Computed values

HSE06 ΔSCF on r2SCAN+rVV10 geometries gives a C atom (in C11H24HfN3; bonded to 3 H and N; one of 6 alike) of reacted HfCp(NMe2)3 (turned into C11H24HfN3 (with H from the slab, on O)) on Ge(100)-(2×1) with one OH and one H coadsorbed on each dimer in a non-alternating arrangement along the row (coverage 0.78 per nm²) (remark: not checked against measurements; other products may be lower) a BE(C 1s) − BE(C 1s of C bound to 3 H and one N in gas-phase HfCp(NMe2)3) of -0.70 eV.

r2SCAN+rVV10 predicts that single Sc atom on freestanding 1H-WSe2 monolayer with two adjacent Se vacancies in the top Se layer (where it lands from above, in a periodic sheet of 79 atoms) has a highest occupied level relative to vacuum on the atom side of -4.61 eV and a lowest unoccupied molecular orbital (LUMO) energy with respect to the vacuum on the atom's side of the sheet of -4.13 eV.

r²SCAN predicts that B on Ga's site next to Sc on Ga's site in wurtzite GaN in P63mc (charge +1, Cs symmetry, local vibrational mode: the 7th highest of 8, in a phonon gap) (remark: its lab check passed, but had no case like this) has a change in harmonic wavenumber when the defect's boron-11 atom is replaced by boron-10 of 3.7 cm⁻¹ and a harmonic ¹⁴N → ¹⁵N isotope shift for an N atom 1.49 Å from the defect B atom of -5.2 cm⁻¹.

HISS predicts that a substitutional Sr impurity at the La site in A-type lanthanum oxide (net spin 2 μB at charge +1 and 1 μB at charge 0) (remark: the same atoms are lower as another defect; such values missed their lab check) has a free-to-bound emission linewidth at 0 K (electron capture in charge state +1) of 0.46 eV.

optB88-vdW//rev-vdW-DF2 gives the elementary step N2O(ad) → NO(ad) + N(ad) on acac-modified Ru(0001) (ligand density 2.5 nm⁻²) (1.59 nm² cell, acac: acetylacetonate) (remark: the same calculation in rev-vdW-DF2 missed its lab check on clean surfaces' barriers; the clean surface's value is doubtful; the clean surface's cell may differ in width) a ΔETS relative to the clean surface (gas-phase reference for both) of -0.16 eV.

r²SCAN gives a Zn atom (with a share of the trapped electrons; neighbours O at 1.95, 1.99 and 2.04 Å; nearest metal Zn at 2.41 Å; 1.83 Å from the defect) at an O vacancy holding one H (charge -1; as H on metal; the missing O was bonded to 4 Zn; nearest metals Zn at 1.6 Å, Zn at 1.8 Å, Zn at 1.8 Å, Zn at 2.5 Å and Zn at 3.4 Å) in amorphous oxide of Ga and Zn in the atomic ratio 1:5 (remark: such values missed their lab check; a learned potential made the glass; metals trap two of the electrons, and in HSE06 such forms are almost never as stable as charge +1) a ⁶⁷Zn quadrupolar coupling constant C_Q of 12.5 MHz and a quadrupolar asymmetry of 0.03.

r2SCAN+rVV10 predicts that FE Hf0.5Zr0.5O2(111) (Pca2_1) between (111)-oriented platinum plates with no voltage across them (6 cation planes thick, ordered alloy, fcc Pt strained to fit the film, abrupt single-domain model, polarization counted from cubic fluorite, with Si in place of all the outermost cations at its top interface, at the top electrode) (remark: this method missed its lab check; an electrode reconstructed; rough, as the potential in the film isn't linear; includes any change in the interface's bonding) has a change in electron Schottky barrier height on polarization reversal (P away from minus toward the electrode) of 1.71 eV and an effective interfacial screening length of 0.383 angstrom.

collision-limit rate theory on r2SCAN-D4//ωB97X-D3(BJ) gives the gas-phase ligand exchange ZnCl2 + (CH3)3CNH2 → Zn((CH3)3CNH)Cl + HCl (remark: the same calculation in ωB97M-V missed its lab check on rates; no saddle was found, and the real rate may be far lower) an upper bound on log10(k∞/cm³ molecule⁻¹ s⁻¹) at 100 °C of -23.0, an upper bound on log10(k∞/cm³ molecule⁻¹ s⁻¹) at 200 °C of -20.1, an upper bound on log10(k∞/cm³ molecule⁻¹ s⁻¹) at 300 °C of -18.1 and an upper bound on log10(k∞/cm³ molecule⁻¹ s⁻¹) at 400 °C of -16.8.